Formula, Symmetry, System, Method, Remark, Result, observed
ordered Ge1.5Si1.5N4, P-6, "neutral Si monovacancy, 28-atom cell", r²SCAN, doubtful, largest spin moment on one atom 0.736 μB, -
Cu2GaO4Sc, P-3m1, "Si atom occupying a Ga lattice site, 1 in 4", GGA-PBE, -, theoretical widest gap near the Fermi level 0.713 eV; theoretical gap between filled and empty levels 0.000 eV, -
YCl, R-3m, -, r2SCAN+D3(BJ), -, density of states within about 0.2 eV of the Fermi level 1.807 states/eV per atom; mean Fermi velocity 0.917 10⁵ m/s, -
C2O6Ti, C222, -, GGA-PBE, doubtful, hole mass (harmonic mean over directions) 2.188 m_e, -
GaInO4Zn, R3m, "Hg atom occupying a Ga lattice site, 1 in 4", HSEsol, -, theoretical gap between filled and empty levels 0.952 eV; net spin moment of the cell 1 μB; largest spin moment on one atom 0.282 μB, -
Mn2GaAl, Pmmm, "(110) surface, 13.0 Å film", PW91, -, largest spin moment on one atom 3.120 μB, -
wurtzite CdO, -, "neutral Cd monovacancy, under -1% of biaxial strain in the (0001) plane, 36-atom cell, Cd-rich", SevenNet-l3i5 (machine-learned potential), -, formation energy 3.94 eV, -
CuAl2-type CrSb2, -, "neutral Sb monovacancy, 24-atom cell, Cr-rich", GGA-PBE, -, formation energy 1.19 eV, -
(111)-oriented body-centered cubic Mo surface, -, 7.2 Å film, MEAM (force field), -, surface energy 3.00 J/m², Mo (Im-3m): mean surface energy 1.96 J/m² (at melting point)
(11-20)-oriented AlGaInP3 surface, P3m1, 7.9 Å film, HSE03, -, ionization energy 5.79 eV, -
NbS2Se2W, P-6m2, -, GGA-PBE, -, density of states within about 0.4 eV of the Fermi level 0.394 states/eV per atom, -
(001)-oriented alpha-CrO4Sr2 surface, I4/mmm, 19.1 Å film, GGA-PBE, -, magnetic moment 0.29 μB per atom, -